Computed values

[HSE06+SOC] In0.25Ga0.75Sb/In0.8125Al0.1875As on InAs(001): conduction-band edge of In0.8125Al0.1875As above that of In0.25Ga0.75Sb = -0.577 eV, valence-band edge of In0.25Ga0.75Sb above that of In0.8125Al0.1875As = 0.754 eV, calculated band gap E_g of In0.25Ga0.75Sb = 0.411 eV, calculated band gap E_g of In0.8125Al0.1875As = 0.589 eV